DFT results

PBEsol predicts that TaNbCo6Al4 [I4/mmm] (-0.75% biaxial strain in the (001) plane) has a density of states within about 0.4 eV of the Fermi level of 0.563 states/eV per atom, an energy relative to the unstrained cell of 1.520 meV/atom and a mean in-plane stress, positive in tension of -2.745 GPa.

OFR2 predicts that Ni3Ta8C [P422] (with the lattice vectors of Ta8Si3C) has a density of states within about 0.4 eV of the Fermi level of 0.849 states/eV per atom.

HSE12s predicts that YSc3C2 [R-3m] has a density of states within about 0.4 eV of the Fermi level of 0.443 states/eV per atom, a shear modulus (Hill average) of 52.93 GPa, a Young's modulus (Hill average) of 131.5 GPa, an elastic constant C11 of 218.9 GPa, an elastic constant C12 of 54.01 GPa and an elastic constant C13 of 25.31 GPa.

HSE06 gives Sn3Si4C3 [Cm] a density of states within about 0.4 eV of the Fermi level of 0.137 states/eV per atom.

r2SCAN gives Ni2PtPdTe8 [C2/m] a density of states within about 0.4 eV of the Fermi level of 0.478 states/eV per atom.

PBEsol predicts that ZnCaF5 [C2/c] has a density of states within about 0.4 eV of the Fermi level of 0.753 states/eV per atom, a shear modulus (Hill average) of 23.92 GPa, a Young's modulus (Hill average) of 64.64 GPa, a Poisson's ratio (Hill average) of 0.351, a longitudinal speed of sound in a polycrystal of 5.585 km/s and a transverse speed of sound in a polycrystal of 2.675 km/s.

LDA gives RuTiW4Ta4 [P-1] a density of states within about 0.4 eV of the Fermi level of 0.655 states/eV per atom.

rev-vdW-DF2 gives Bi2Sc6PS3 [C2/m] a density of states within about 0.4 eV of the Fermi level of 0.458 states/eV per atom.

WC predicts that LuYH4 [P4/nmm] ((2+2) SL) has a density of states within about 0.4 eV of the Fermi level of 0.205 states/eV per atom.

rev-vdW-DF2 gives trigonal BaSi2 [P-3m1] a density of states within about 0.4 eV of the Fermi level of 0.251 states/eV per atom.

LDA predicts that GaAl2Zn6V3 [C2/m] (biaxial ε∥ = -2.25%, (001) plane) has a density of states within about 0.4 eV of the Fermi level of 0.401 states/eV per atom, an energy relative to the unstrained cell of 13.93 meV/atom and a mean in-plane stress, positive in tension of -8.121 GPa.

OFR2 gives nickel disilicide [Fm-3m] a density of states within about 0.4 eV of the Fermi level of 0.274 states/eV per atom.